DFT results

Within PBEsol, hexagonal LuPtSi (P-6m2, hexagonal) (wavelength: 633, thickness: 10) is found to have a CIELAB red–green component of -4, a CIE 1976 colour parameter b* of 16, a chroma of 16, a planar-surface αs of 43 %, a luminous transmittance in daylight (10 nm film) of 32 % and a photon-energy span of the hyperbolic band of 0.00 eV.

Within r2SCAN, rhombohedral Na2Li2Cu4S5 (R-3m, rhombohedral) (wavelength: 800, thickness: 10) is found to have a CIELAB red–green component of 25, a CIE 1976 colour parameter b* of -4, a chroma of 25, a planar-surface αs of 59 %, a luminous transmittance in daylight (10 nm film) of 94 % and a photon-energy span of the hyperbolic band of 1.43 eV.

Within r²SCAN+rVV10, monoclinic Na4BaTe2 (Pm, monoclinic) (wavelength: 1550, thickness: 10) is found to have a CIELAB red–green component of 13, a CIE 1976 colour parameter b* of 18, a chroma of 22, a planar-surface αs of 66 %, a luminous transmittance in daylight (10 nm film) of 91 % and a photon-energy span of the hyperbolic band of 0.82 eV.

Within r2SCAN, Na20Sr6P3 (P-3) (wavelength: 633, thickness: 10) is found to have a CIELAB red–green component of 6, a CIE 1976 colour parameter b* of 25, a chroma of 25, a planar-surface αs of 23 %, a luminous transmittance in daylight (10 nm film) of 83 % and a photon-energy span of the hyperbolic band of 0.20 eV.

Within r2SCAN, tetragonal Rb10Cu7Hg5Te20 (P-4m2, tetragonal) (wavelength: 555, thickness: 200) is found to have a CIELAB red–green component of -6, a CIE 1976 colour parameter b* of -8, a chroma of 10, a planar-surface αs of 59 %, a luminous transmittance in daylight (200 nm film) of 6 % and a photon-energy span of the hyperbolic band of 1.39 eV.

rhombohedral Li12Zn3Al3Sn2 (R3m, rhombohedral) (wavelength: 800, thickness: 10) was studied in PBEsol, where its CIELAB red–green component equals -9, its CIE 1976 colour parameter b* equals -21, its chroma equals 23, its planar-surface αs equals 36 %, its luminous transmittance in daylight (10 nm film) equals 47 % and its photon-energy span of the hyperbolic band equals 0.00 eV.

Within r2SCAN, cubic LiSbTe (F-43m, cubic) (wavelength: 250, thickness: 10) is found to have a CIELAB red–green component of 0.00, a CIE 1976 colour parameter b* of 1, a chroma of 1, a planar-surface αs of 4 %, a visible light transmittance of a 10 nm thick film of 39 % and a photon-energy span of the hyperbolic band of 0.00 eV.

trigonal Zn8BN (P3m1, trigonal) (wavelength: 532, thickness: 10) was studied in PBEsol, where its CIELAB red–green component equals -2, its CIE 1976 colour parameter b* equals -6, its chroma equals 6, its planar-surface αs equals 27 %, its luminous transmittance in daylight (10 nm film) equals 6 % and its photon-energy span of the hyperbolic band equals 0.62 eV.

Within PBEsol, tetragonal SrNi2As2 (I4/mmm, tetragonal) (wavelength: 633, thickness: 10) is found to have a CIELAB red–green component of 2, a CIE 1976 colour parameter b* of 19, a chroma of 19, a planar-surface αs of 46 %, a luminous transmittance in daylight (10 nm film) of 41 % and a photon-energy span of the hyperbolic band of 0.00 eV.

GaThN (Cmcm) (wavelength: 1064, thickness: 10) was studied in r2SCAN, where its CIELAB red–green component equals 5, its CIE 1976 colour parameter b* equals -3, its chroma equals 6, its planar-surface αs equals 55 %, its luminous transmittance in daylight (10 nm film) equals 50 % and its photon-energy span of the hyperbolic band equals 1.35 eV.